Simulation summary

The point defect O$_{i}$ in RuSi (Pm$\bar{3}$m, #221) (another low-lying interstitial site, oxygen adjacent to 2 silicon and 2 ruthenium atoms, 1.60 Å from the nearest silicon position in the perfect crystal) was studied in RPBE on rescaled r2SCAN geometries (remark: not checked against measurements), where its ΔE without ZPE vs. the lowest-energy r2SCAN site (O next to 2 Si) equals 0.02 eV. Within DFT-r2SCAN, the point defect Cl$_{i}$ in ScAl$_{3}$ (Pm$\bar{3}$m, #221) (another low-lying interstitial site, chlorine adjacent to 3 aluminum and 1 scandium atoms, 1.67 Å from the nearest aluminum position in the perfect crystal) (remark: not checked against measurements) is found to have a relative energy (above r2SCAN's most stable site, which has Cl next to 4 Al and 2 Sc, host Al displaced off the lattice sites; without zero-point energy) of 0.05 eV. The point defect H$_{i}$ in Pt (Fm$\bar{3}$m, #225) (additional low-lying site, H in 3-fold Pt coordination, offset by 1.71 Å from the nearest unrelaxed Pt position) was studied in r2SCAN+rVV10 on rescaled r2SCAN geometries (remark: not checked against measurements; run without spin, though r2SCAN would give the crystal moments), where its ΔE without ZPE vs. the lowest-energy r2SCAN site (H next to 4 Pt) equals 0.08 eV. Within RPBE on rescaled r2SCAN geometries, the point defect B$_{i}$ in Al$_{3}$Ti (I4/mmm, #139) (alternative low-energy interstitial position, B with 4 Al and 2 Ti neighbours, 1.91 Å from the nearest Ti site of the perfect lattice) (remark: not checked against measurements) is found to have a ZPE-uncorrected site energy measured from the r2SCAN-preferred boron site (coordination of 5 Al and 1 Ti) of -0.10 eV. The point defect H$_{i}$ in Ta$_{2}$N (P$\bar{3}$1m, #162) (another low-lying interstitial site, hydrogen adjacent to 6 tantalum and 2 nitrogen atoms, 2.14 Å from the nearest tantalum position in the perfect crystal) was studied in RPBE on rescaled r2SCAN geometries (remark: not checked against measurements), where its ZPE-uncorrected site energy measured from the r2SCAN-preferred hydrogen site (coordination of 6 Ta and 2 N) equals 0.06 eV. The point defect N$_{i}$ in AlNi (Pm$\bar{3}$m, #221) (another low-lying interstitial site, nitrogen adjacent to 2 aluminum and 4 nickel atoms, 1.43 Å from the nearest aluminum position in the perfect crystal) was studied in DFT-r2SCAN (remark: not checked against measurements), where its ZPE-uncorrected site energy measured from the r2SCAN-preferred nitrogen site (coordination of 2 Ni and 4 Al) equals 0.10 eV. The point defect N$_{i}$ in AlRh (Pm$\bar{3}$m, #221) (another low-lying interstitial site, nitrogen adjacent to 2 aluminum and 4 rhodium atoms, 1.49 Å from the nearest aluminum position in the perfect crystal) was studied in r2SCAN+rVV10 on rescaled r2SCAN geometries (remark: not checked against measurements), where its ZPE-uncorrected site energy measured from the r2SCAN-preferred nitrogen site (coordination of 2 Rh and 4 Al) equals 0.04 eV. The point defect F$_{i}$ in AlMo$_{3}$ (Pm$\bar{3}$n, #223) (another low-lying interstitial site, fluorine adjacent to 1 aluminum and 3 molybdenum atoms, 1.47 Å from the nearest aluminum position in the perfect crystal) was studied in PBEsol on rescaled r2SCAN geometries (remark: not checked against measurements), where its ZPE-uncorrected site energy measured from the r2SCAN-preferred fluorine site (coordination of 1 Al and 3 Mo) equals 0.04 eV. Interstitial H in ZrSi2 (Cmcm) (another low site, H next to 1 Si and 2 Zr, 1.47 Å from the nearest ideal Si site) was studied in PBEsol on rescaled r2SCAN geometries (remark: not checked against measurements), where its ZPE-uncorrected site energy measured from the r2SCAN-preferred hydrogen site (coordination of 2 Si and 2 Zr) equals 0.05 eV. The point defect H$_{i}$ in AlV$_{2}$C (P6$_{3}$/mmc, #194) (other low-energy H position, 3 Al + 2 V coordination, distance to nearest ideal Al site 1.67 Å) was studied in PBEsol on rescaled r2SCAN geometries (remark: not checked against measurements), where its relative energy (above r2SCAN's most stable site, which has H next to 3 V and 3 Al and 1 C; without zero-point energy) equals 0.30 eV. The point defect He$_{i}$ in Rh (Fm$\bar{3}$m, #225) (additional low-lying site, He in 4-fold Rh coordination, offset by 1.65 Å from the nearest unrelaxed Rh position) was studied in RPBE on rescaled r2SCAN geometries (remark: not checked against measurements), where its ΔE without ZPE vs. the lowest-energy r2SCAN site (He next to 6 Rh) equals 0.18 eV. The point defect H$_{i}$ in MoN (Pnma, #62) (additional low-lying site, H in 1-fold N coordination, offset by 1.08 Å from the nearest unrelaxed N position) was studied in RPBE on rescaled r2SCAN geometries (remark: not checked against measurements), where its ZPE-uncorrected site energy measured from the r2SCAN-preferred hydrogen site (coordination of 3 Mo and 4 N) equals 0.32 eV.